Task: estimate the PBEsol result for an AlZnCoRh(110) slab [F$\bar{4}$3m] (slab thickness = 6.2 Å).
Answer: total magnetic moment per atom 0.17 Bohr magnetons per atom

Q: What does HSE06 give for an Y$_2$CaO$_2$(100) slab [I4/mmm] (slab thickness = 3.9 Å) (remark: doubtful)?
A: The electronic density of states near the Fermi level (within about 0.2 eV) is 0.651 states/eV per atom.

Q: What does HSE06 give for a (100)-oriented surface of KAuCl₂ [C2/m, monoclinic] (8.1 Å thick film)?
A: The theoretical minimum direct band gap is 5.279 eV.

Q: What does HSE06 give for neutral $\mathrm{N_{i}}$ in AuSc$_4$SeS$_2$ [P2/m] (32 atoms per supercell, pure elements as reference) (remark: doubtful: it includes the strain energy of another functional's geometry)?
A: The defect formation energy is -0.29 eV.

Task: estimate the r2SCAN result for Sn$_4$Ag [P4/nbm].
Answer: mean atomic volume 25.9 Å³/atom

Task: estimate the r2SCAN result for neutral $\mathrm{V_{Zn}}$ (site 4 of 4) in Zn$_7$CdO$_8$ [Pmm2] (32 atoms per supercell, pure elements as reference).
Answer: defect formation energy 6.14 eV

Task: estimate the MACE-MPA-0+D3(BJ) (machine-learned potential) result for Mg$_2$BaPNO$_8$ [P3].
Answer: mean atomic volume 14.7 Å³/atom

Task: estimate the r2SCAN+rVV10 result for neutral $\mathrm{V_{N}}$ (next to 3 Al and 1 In) in Al$_3$In$_2$Sc$_3$N$_8$ [P3m1] (48 atoms per supercell, pure elements as reference).
Answer: defect formation energy 4.44 eV

Q: What does r2SCAN give for an InAuSc(11$\bar{2}$0) slab [P$\bar{6}$m2] (slab thickness = 7.0 Å)?
A: The average nearest-neighbor distance ⟨d$_{NN}$⟩ is 2.791 Å, the extent of the slab's atomic coordinates along the surface normal is 5.401 Å and the smallest interatomic separation is 2.687 Å.

Q: What does MS1 give for MoHfS$_2$TeSe [Imm2] (remark: doubtful: it includes the strain energy of another functional's geometry)?
A: The E$_{form}$ is -0.81 eV per atom.

Task: estimate the r2SCAN+D3(BJ) result for a sheet of SnTeS4 [C2/m] (3 layers).
Answer: CBM depth below vacuum 5.15 eV

Q: What does r2SCAN give for a MoAgLiO$_4$(100) slab [I$\bar{4}$] (slab thickness = 7.6 Å)?
A: The ionization energy is 7.06 eV.

Q: What does r2SCAN give for Al$_3$PtNb$_2$ [P6$_3$/mmc]?
A: The density is 8.214 g/cm^3, the average nearest-neighbor distance ⟨d$_{NN}$⟩ is 2.624 Å, the a is 5.196 Å, the length of lattice vector c is 7.986 Å and the avg. distance from Pt to its 6 NNs is 2.520 Å.

Task: estimate the BEEF-vdW result for a PdCoY$_4$(001) slab [C2/c] (slab thickness = 10.2 Å).
Answer: workfunction 3.15 eV

Task: estimate the PBEsol result for a (010) film of TiRu3Al2 (about 13 Å thick ({110} on the underlying cubic axes)).
Answer: electronic density of states near the Fermi level (within about 0.2 eV) 0.796 states/eV per atom

Task: estimate the r2SCAN result for neutral $\mathrm{In_{Sb}}$ (site 1 of 2) in In$_4$Sb$_3$Se [I$\bar{4}$2m] (32 atoms per supercell, pure elements as reference).
Answer: defect formation energy -0.44 eV

Q: What does r2SCAN give for neutral $\mathrm{V_{N}}$ (next to 1 B) in AlBN$_2$ [P3m1] (supercell of 36 atoms)?
A: The cell spin magnetic moment is 1 Bohr magnetons and the maximum atom-resolved spin moment is 0.289 Bohr magnetons.

Q: What does r2SCAN+D3(BJ) give for neutral $\mathrm{V_{S}}$ (next to 3 Al and 1 Ga) in a sheet of AlGaS$_3$ (20 atoms per supercell, pure elements as reference) (remark: doubtful: it includes the strain energy of another functional's geometry)?
A: The defect formation energy is 2.94 eV.

Task: estimate the r2SCAN+SOC result for a neutral N interstitial in Hf3CuZn8 [Cm] (36-atom cell).
Answer: electronic density of states near the Fermi level (within about 0.4 eV) 0.486 states/eV per atom

Task: estimate the r2SCAN result for a neutral La-on-Au antisite in BaLaAuTe3 [Cmcm] (36-atom cell).
Answer: mean outward NN displacement Δr around the defect 0.248 Å and max. displacement of host atoms 0.327 Å

Task: estimate the rev-vdW-DF2 result for RhTaP [Pnma].
Answer: electronic density of states near the Fermi level (within about 0.4 eV) 0.580 states/eV per atom

Q: What does r2SCAN give for Ni$_2$PtCo$_5$ [Cm]?
A: The total magnetic moment per atom is 1.40 Bohr magnetons per atom.

Task: estimate the HLE17 result for an isolated sheet of Al$_2$Se$_3$ [P3m1] (1-layer-thick film) (remark: doubtful).
Answer: ionization energy 8.09 eV

Task: estimate the DSH result for neutral $\mathrm{V_{N}}$ (site 2 of 4) in AlInN$_2$ [Pmn2$_1$] (supercell of 32 atoms) (remark: doubtful).
Answer: theoretical largest gap near E$_F$ 2.029 eV, cell spin magnetic moment 0.500 Bohr magnetons and maximum atom-resolved spin moment 0.086 Bohr magnetons
Experimentally, Al0.5In0.5N (alloy, wurtzite, P63mc) has an optical gap of 2.56 eV (film, sputtered on sapphire, degenerate n-type 10^20-10^21 cm-3, Burstein-Moss shifted).

Task: estimate the PBEsol result for $\mathrm{Zr_{Hf}}$ in TaHfN$_2$ [P$\bar{3}$m1] (on 1 of 9 sublattice sites).
Answer: substitution energy E$_{sub}$ -0.13 eV

Q: What does r2SCAN give for neutral $\mathrm{H_{i}}$ in Cd$_2$SeTe [P3m1] (36 atoms per supercell, pure elements as reference)?
A: The defect formation energy is 1.92 eV.

Task: estimate the PBEsol result for HgAg$_2$Br$_4$ [I$\bar{4}$] (remark: doubtful).
Answer: average electronic part of the relative permittivity 5.004 and long-wavelength refractive index n$_∞$ averaged over polarisation directions 2.237

Task: estimate the HSE06 result for a Hf$_3$SiN(110) slab [Cmcm] (slab thickness = 12.9 Å).
Answer: electronic density of states near the Fermi level (within about 0.2 eV) 0.406 states/eV per atom

Task: estimate the PBEsol result for Ti4CuGa5 [P4/m].
Answer: mean atomic volume 14.8 Å³/atom

Task: estimate the PBEsol result for SnNi$_3$Pt$_4$ [I4/mmm].
Answer: mean atomic volume 13.9 Å³/atom

Q: What does PBEsol+DMFT give for PtFe$_3$N [Pm$\bar{3}$m]?
A: The theoretical band gap is 0.00 eV.

Task: estimate the BLYP result for an Al$_2$Ca$_3$Si$_2$(100) slab [Immm] (slab thickness = 10.2 Å) (remark: doubtful: it includes the strain energy of another functional's geometry).
Answer: E$_{surf}$ 0.92 J m-2